Simulation summary

Task: estimate the r2SCAN+D3(BJ) result for Al2AgCuTe4 in I-4.
Answer: mixing energy relative to CuAlTe2 and AgAlTe2 in the I-42d structure 6.823 meV/atom